Calculated properties

nickel titanium molybdenum oxide NiTiMoO6 (C2/c, #15); r2SCAN+U; density: 4.70 g/cm³; energy above competing phases: 62 meV/atom
titanium molybdenum phosphide TiMoP2 (Imm2, #44); DFT (r2SCAN); density: 5.80 g/cm³; energy above competing phases: 31 meV/atom; cohesive energy: 5.25 eV/atom; states at Fermi level: 0.12 per eV per atom